Calculated properties

compound, system, method, remark, log10 of the uptake selectivity for W(110) over SiOCH (ratio of rates) at 150 °C, log10 of the uptake selectivity for W(110) over SiOCH (ratio of rates) at 250 °C, log10 of the uptake selectivity for W(110) over SiOCH (ratio of rates) at 350 °C
"bare W(110) vs. methylated amorphous SiO2 standing in for SiOCH, σ(Si-CH3) = 2.8 nm⁻², σ(OH) = 1.4 nm⁻²", "initial uptake of tetrakis(dimethylamido)hafnium after the inhibitor acetylacetone (enol) (100 Pa; a layer with a one-molecule gap in each cell wherever it stays), precursor pressure at the surface 10 Pa", transition-state theory on r2SCAN+rVV10 (no better than guessing on published processes), "this method missed its lab check on sticking probabilities; first steps on ideal surfaces, not a film's selectivity; one patch of a glass that a learned potential made; the slab may have a lower form; this approach missed its lab check on selectivity; uptake on SiOCH may be too high; uptake on W(110) is rough", -3.4, -4.8, -5.7